Crystal, Space group, Case, Functional, Remark, Result, experimental value
Ca2ScS3, "P-3m1, trigonal", -, PET-OMat-S (machine-learned potential), -, lowest optical phonon at the zone centre (negative if imaginary) 132.4 cm⁻¹, -
Sr3ZnO4, "I-42m, tetragonal", -, SevenNet-0 (machine-learned potential), -, lowest optical phonon at the zone centre (negative if imaginary) 113.9 cm⁻¹, -
InGa3Al2As6, "Cm, monoclinic", -, r²SCAN, -, lowest optical phonon at the zone centre (negative if imaginary) 48.59 cm⁻¹, -
Cu2SiO4, "I-42d, tetragonal", -, PBEsol, doubtful, lowest optical phonon at the zone centre (negative if imaginary) 92.70 cm⁻¹, -
Z-phase TaCrN, P4/nmm, +1.5% biaxial strain in the (001) plane, r²SCAN, -, lowest optical phonon at the zone centre (negative if imaginary) 107.7 cm⁻¹, -
PdNiSi2, "Pmm2, orthorhombic", -, PET-OMat-S (machine-learned potential), -, lowest optical phonon at the zone centre (negative if imaginary) 142.8 cm⁻¹, -
ordered GaP0.5As0.5, "Pmn2_1, orthorhombic", -, r²SCAN, -, lowest optical phonon at the zone centre (negative if imaginary) 79.03 cm⁻¹; mean lattice thermal conductivity at 300 K 38.99 W/(m K); mean lattice thermal conductivity at 300 K with a single isotope of each element 40.07 W/(m K), "GaP0.5As0.5 (alloy, F-43m): thermal conductivity = 0.14 W/(cm K) (polycrystal, 273 K, Te-, Se- or Si-doped, n = 2-4e18 cm-3)"
CsPdI3, "C2/m, monoclinic", -, PBEsol, -, lowest optical phonon at the zone centre (negative if imaginary) 20.84 cm⁻¹, -